Calculations on the (11-20) surface of CoAs2O6 [P-31m] (7.2 Å film) with PBEsol+DMFT (remark: not the ground state) yield a largest lasting moment of a d shell in the paramagnet of 2.921 μB and a largest instantaneous moment of a d shell of 2.938 μB. Calculations on the AlAu$_6$Pd$_2$(100) surface [C2/m] (7.0 Å film) with r2SCAN yield a surface energy of 0.96 J/m².